compound & space group & system & theory & remark & result \\
\hline
orthorhombic Ni$_8$CuAg$_5$ & Amm2 & - & EAM (force field) & - & polycrystalline transverse sound velocity 1.965 km s⁻¹; Debye temperature from elastic constants 275.5 K \\
In5As2Sb3 & Cm & (010) surface, 9.0 Å film & DFT-r2SCAN & - & electron affinity 3.82 eV \\
MgHf2Ni2 & - & (100) film, about 7 Å thick (on the ordered crystal's own axes), with Ti for the outermost Hf & DFT-HSE06 & doubtful & WF 3.96 eV \\
monoclinic TaMoS$_3$Te & Pm & As$_{\mathrm{S}}$ center (site 1 of 6), substituted fraction x = 1/12 & HSE06+D3(BJ) & - & substitutional energy 2.06 eV \\
hexagonal NbNi$_2$ & P6$_3$/mmc & Va$_{\mathrm{Ni}}^{0}$ center (site 2 of 2), 36-atom supercell & DFT-r2SCAN & - & DOS within ~0.4 eV of E$_F$ 1.313 states/eV per atom \\
orthorhombic La$_4$PdPt$_3$P$_2$As$_2$O$_4$ & Fmm2 & - & DFT-r2SCAN & - & ρ 8.597 g cm⁻³; average nearest-neighbor distance 2.404 Å; a 8.438 Å; unit-cell edge length b 8.465 Å; c lattice constant 16.48 Å; average distance from Pd to its 4 nearest neighbors 2.474 Å \\
tetragonal RuCu$_2$Al$_3$ & P4/mmm & (110) surface plane, thickness t = 12.8 Å & HSE12s & doubtful: it includes the strain energy of another functional's geometry & surface energy per unit area 1.63 J m-2 \\
CaMn4Al8 & Immm & - & mTASK & not the ground state; doubtful & DOS within ~0.4 eV of E$_F$ 0.577 states/eV per atom \\
hexagonal Ta$_2$WN$_3$ & P-6m2 & (11-20) surface plane, thickness t = 7.3 Å & PET-OMat-S (machine-learned potential) & - & surface energy per unit area 2.23 J m-2 \\
SnSe3 & P21/m & (100) surface, 11.2 Å film & rev-vdW-DF2 & - & electron affinity 4.62 eV \\
triclinic Zn$_7$Ga$_3$ & P-1 & Va$_{\mathrm{Zn}}^{0}$ center (site 2 of 4), Zn-rich environment, 30 atoms per supercell & DFT (LDA) & doubtful: it includes the strain energy of another functional's geometry & formation enthalpy 0.26 eV \\
monoclinic MgInSiN$_3$ & Cc & - & RS-DDH & - & theoretical largest E$_g$ near the Fermi energy 3.651 eV; theoretical E$_{LUMO}$ − E$_{HOMO}$ 3.651 eV \\
K2SO3 & P-3m1 & Ra substituting for K (site 3 of 3), 1 in 12 & HISS & doubtful: the cell's symmetry or starting geometry may have kept it from a lower structure & theoretical largest E$_g$ near the Fermi energy 5.943 eV; theoretical E$_{LUMO}$ − E$_{HOMO}$ 0.000 eV \\
rhombohedral Mg$_4$Pt$_2$PdAu & R-3m & Ag$_{\mathrm{Pt}}$ center, substituted fraction x = 1/8 & DFT-HSE06 & - & substitutional energy 1.48 eV \\
CaCo2P2 & - & (100) film, about 8 Å thick (on the ordered crystal's own axes), with Ba for the outermost Ca & DFT-PBEsol & - & average nearest-neighbor distance 2.328 Å; vertical distance between the top and bottom atoms 6.899 Å; distance from a substituent to the closest unsubstituted atom of the slab 3.147 Å \\
tetragonal MgSc$_2$Hf & P4/mmm & - & DFT-r2SCAN & - & volume 23.4 A^3/atom \\
hexagonal Ca$_2$Mg$_6$Y & P6/mmm & - & DFT-HSE06 & doubtful & DOS within ~0.2 eV of E$_F$ 0.627 states/eV per atom \\
hexagonal tungsten dinitride & P6$_4$22 & (11-20) surface plane, thickness t = 6.8 Å & DFT-HSE06 & doubtful: it includes the strain energy of another functional's geometry & surface energy per unit area 2.74 J m-2 \\
double perovskite LiLa$_2$ReO$_6$ & - & Va$_{\mathrm{Re}}^{0}$ center, 40-atom cell, μ$_i$ = μ$_i$(pure element) & DFT-r2SCAN & doubtful & formation enthalpy 2.67 eV \\
rhombohedral Fe$_3$Ga$_2$ & R-3m & (11-20) surface plane, thickness t = 6.1 Å & HSE12 & doubtful: the cells may be in different spin or electronic states, so their differences needn't come from the stated change & WF 4.72 eV \\
monoclinic ordered Ga$_{0.75}$Al$_{0.25}$Sb & Pm & Ni$_{\mathrm{Al}}$ center, substituted fraction x = 1/4 & DFT-r2SCAN & - & a 7.157 Å; unit-cell edge length b 4.293 Å; c lattice constant 7.436 Å; doped-site bond distance d$_{avg}$, averaged over the 4 nearest neighbours 2.500 Å; per-atom volume change ΔV/V$_0$ -1.477 % \\
double perovskite Ca$_2$NiWO$_6$ & - & Mn$_{\mathrm{Ni}}$ center, substituted fraction x = 1/4 & DFT (LDA) & doubtful: it includes the strain energy of another functional's geometry & substitutional energy -1.22 eV \\
tetragonal Pd$_4$Pt$_5$ & I4/mmm & - & DFT-PBEsol & - & bulk elastic modulus 252 GPa \\
RbCu2I3 & Pnma & (100) surface, 13.9 Å film & DFT-HSE06 & - & VBM depth below vacuum 5.39 eV \\